Simulation summary

1. β-Si3N4(0001) with 6.0 F and 6.0 NH per nm², Cl atom (bonded to Zr; one of 4 alike) of intact adsorbed ZrCl4, coverage 0.67 per nm²: r2SCAN ΔSCF on r2SCAN+rVV10 geometries (remark: its lab check passed, but had no case like this) Cl 2p3/2 core ionization energy (relative to the vacuum level of the surface with no adsorbate, calibrated using one experimental peak) 204.62 eV
2. Si0.5Ge0.5(100)-(2×1) with the dangling bond of every dimer atom saturated by one Cl, surface Cl atom (bonded to Mo of the adsorbate; 0.8 Å below the adsorbate-free surface's top heavy atom) beside reacted MoO2Cl2 (turned into Cl3MoO2 (with Cl from the slab, on Si)), surface concentration Γ = 0.82 nm⁻²: PBEsol ΔSCF on r2SCAN+rVV10 geometries (remark: its lab check passed, but had no case like this; one random arrangement of the alloy; other products may be lower; less sure, as electrons probably drifted into a level that the hole pulls down) Cl 2p3/2 core ionization energy (relative to the vacuum level of the surface with no adsorbate, calibrated using one experimental peak) 204.02 eV
3. clean (11-20) surface of the 4H polytype of SiC, Cl atom (bonded to Si of the surface) of reacted HCl (split into Cl (on Si) and H (on C)), surface concentration Γ = 0.93 nm⁻²: PBEsol ΔSCF on r2SCAN+rVV10 geometries (remark: other products may be lower) Cl 2p3/2 core ionization energy (relative to the vacuum level of the surface with no adsorbate, calibrated using one experimental peak) 204.11 eV
4. clean β-Ga2O3(010) surface, Cl atom (bonded to 2 Ga of the surface) of reacted TaCl5 (split into Cl4Ta (on Ga and O) and Cl (on Ga)), surface concentration Γ = 0.73 nm⁻²: HSE06 ΔSCF on r2SCAN+rVV10 geometries (remark: its lab check passed, but had no case like this; the surface is metastable, as it has a lower form; other products may be lower) Cl 2p3/2 core ionization energy (relative to the vacuum level of the surface with no adsorbate, calibrated using one experimental peak) 205.53 eV
5. uncovered (110) face of tungsten, Cl atom (bonded to Al, and to W of the surface; one of 2 alike) of intact adsorbed AlCl3, surface concentration Γ = 0.88 nm⁻²: PBEsol ΔSCF on r2SCAN+rVV10 geometries (remark: its lab check passed, but had no case like this; at best metastable, as a reacted form is lower) binding energy of the Cl 2p3/2 photoemission line (zero at the Fermi level, calibrated using one measured line) 199.03 eV
6. pristine CoSi2(111) terminated by a complete Si–Co–Si triple layer, Cl atom (bonded to W, and to Si of the surface; one of 3 alike) of intact adsorbed WCl5, surface concentration Γ = 0.91 nm⁻²: PBEsol ΔSCF on r2SCAN+rVV10 geometries (remark: its lab check passed, but had no case like this; may be in another magnetic state; at best metastable, as a reacted form is lower) binding energy of the Cl 2p3/2 photoemission line (zero at the Fermi level, calibrated using one measured line) 198.90 eV
7. bare MgO(100), Cl atom (bonded to Ta, and to Mg of the surface; one of 4 alike) of intact adsorbed TaCl5, coverage 0.71 per nm²: PBEsol ΔSCF on r2SCAN+rVV10 geometries (remark: its lab check passed, but had no case like this; a bond of the surface opens) Cl 2p3/2 core ionization energy (relative to the vacuum level of the surface with no adsorbate, calibrated using one experimental peak) 203.61 eV
8. Si(100)-(2×1), with one Cl on each dimer atom, surface Cl atom (bonded to Si of the adsorbate; 0.1 Å below the adsorbate-free surface's top heavy atom) beside reacted SiCl2 (turned into Cl3Si (with Cl from the slab, on Si)), coverage 0.85 per nm²: r2SCAN ΔSCF on r2SCAN+rVV10 geometries (remark: its lab check passed, but had no case like this; other products may be lower) Cl 2p3/2 core ionization energy (relative to the vacuum level of the surface with no adsorbate, calibrated using one experimental peak) 204.86 eV
9. fluorinated m-HfO2(-111) at a coverage of 18.3 F atoms nm⁻², Cl atom (bonded to Zr; one of 3 alike) of intact adsorbed ZrCl4, surface concentration Γ = 0.76 nm⁻²: r2SCAN ΔSCF on r2SCAN+rVV10 geometries (remark: its lab check passed, but had no case like this; the surface is metastable, as it has a lower form; partly dissociated, with a bond stretched by over 18%) Cl 2p3/2 core ionization energy (relative to the vacuum level of the surface with no adsorbate, calibrated using one experimental peak) 204.65 eV
10. uncovered (111) face of platinum, Cl atom (in Cl4Ta; bonded to Ta; one of 2 alike) of the adsorbed product of the step TaCl5 → TaCl4* + Cl*, surface concentration Γ = 0.94 nm⁻²: r2SCAN ΔSCF on r2SCAN+rVV10 geometries (remark: its lab check passed, but had no case like this; the program warned about the relaxation's electronic state; the product may have lower forms) binding energy of the Cl 2p3/2 photoemission line (zero at the Fermi level, calibrated using one measured line) 197.97 eV
11. hydroxylated α-Al2O3(0001) (15.3 bridging OH/nm²), Cl atom (in Cl3HOW; bonded to W; one of 3 alike) of the adsorbed product of the step O-WCl4* + H2O → O-WCl3(OH)* + HCl (earlier: WCl5 binds at O-H and loses Cl as HCl), surface concentration Γ = 0.73 nm⁻²: PBEsol ΔSCF on r2SCAN+rVV10 geometries (remark: its lab check passed, but had no case like this; the product may have lower forms) Cl 2p3/2 core ionization energy (relative to the vacuum level of the surface with no adsorbate, calibrated using one experimental peak) 202.20 eV
12. bare cubic TaN(100), distorted, Cl atom (bonded to Mo, and to Ta of the surface; Cl-Mo 2.56 Å, Cl-surface Ta 2.46 Å; one of 2 alike) of intact adsorbed MoOCl4, coverage 0.65 per nm²: PBEsol ΔSCF on r2SCAN+rVV10 geometries (remark: its lab check passed, but had no case like this; the thin slab distorts; the surface is metastable, as it has a lower form; partly dissociated, with a bond stretched by over 18%; the slab is probably too thin, so it may be 0.4 eV off; at best metastable, as a reacted form is lower) binding energy of the Cl 2p3/2 photoemission line (zero at the Fermi level, calibrated using one measured line) 198.95 eV
13. clean (110) surface of NiAl, Cl atom (bonded to W, and to Al of the surface; Cl-W 2.72 Å, Cl-surface Al 2.27 Å) of intact adsorbed WOCl4, surface concentration Γ = 1.08 nm⁻²: r2SCAN ΔSCF on r2SCAN+rVV10 geometries (remark: its lab check passed, but had no case like this; partly dissociated, with a bond stretched by over 18%) binding energy of the Cl 2p3/2 photoemission line (zero at the Fermi level, calibrated using one measured line) 198.36 eV